According to DFT-HSE06, BaW2Se6 (C2/m) has an average distance from the Se site to its 2 nearest neighbors of 2.521 Å.